compound & space group & system & theory & remark & cell volume per atom [A^3/atom] \\
\hline
Pt₇Au & Fm3̄m & - & EAM (force field) & - & 15.3 \\
Ba₄B₂O₆BrCl & P3m1 & - & DFT-PBEsol & - & 19.9 \\
HfTiTe4 & P2/m & at 1.5 GPa & HSE06+D3(BJ) & - & 25.4 \\
CdHgZn₄Te₆ & P3m1 & - & DFT (r2SCAN) & - & 30.8 \\
WCoIr & Imm2 & - & hybrid DFT (HSE06) & doubtful: it relaxed to a cell whose proportions differ from the given one's by over 8% & 13.9 \\
ScNbS4 & P2/c & - & r2SCAN+D3(BJ)-ATM & - & 21.0 \\
LaPtGe₂Si & I4mm & - & hybrid DFT (HSE06) & - & 19.4 \\
Pb₃Te₄ & R3̄m & - & rVV10 & - & 35.8 \\